Calculated properties

DFT-r2SCAN gives F4RaSr (I41/amd, no. 141) an energy separation between the two highest valence bands of 0.00 eV.
r2SCAN+rVV10 gives AgAsIn2Se2 (I-4m2, no. 119) a B_0 of 55 GPa.